When FeCoH in P2/m is calculated with r²SCAN, the bulk modulus is 66 GPa.

When the (11-20) surface of TbNiIn in P-62m (no spin) is calculated with r²SCAN, the surface energy per unit area is 1.35 J/m^2.

When Sr7Mg5Si8O28 in Cm is calculated with MS2, the net magnetization is 0.00 Bohr magnetons per atom.

When a neutral missing zinc atom in TlAg2Zn2(AsO4)3 in I4_1/acd (Zn-rich growth conditions) is calculated with r²SCAN, the formation enthalpy is 4.52 eV.

When CeSmN2 in R-3m is calculated with r²SCAN (remark: 4f moments left out; the magnetic order is undecided), the maximum local moment m_max is 0.50 μ_B, the volume magnetization μ0M is 0.00 T, the Fermi-level spin polarization magnitude is 0.00 % and the energy advantage of parallel spin alignment over the best alternative arrangement is -3 meV per magnetic atom.

We ran r²SCAN on V3Pd in P4/nmm and found that its bulk modulus is 154 GPa.

When LiCoV4O8 in R3m is calculated with r²SCAN, the ρ is 4.64 g/cm3, the signed distance to the hull of all other phases (positive above) is 49 meV/atom, the atomisation energy per atom is 5.81 eV per atom and the N(EF) is 0.09 per eV per atom.

We ran r2SCAN+rVV10 on La4ScAu2Bi in I4/mcm and found that its ρ is 8.50 g/cm3, its signed distance to the hull of all other phases (positive above) is 51 meV/atom, its atomisation energy per atom is 4.68 eV per atom and its N(EF) is 0.59 per eV per atom.